First-principles data

trigonal S3SeVW [No. 156] (+1% uniaxial strain along [11-20]) was studied in HSE03, where its total magnetic moment per atom equals 0.17 μB/atom.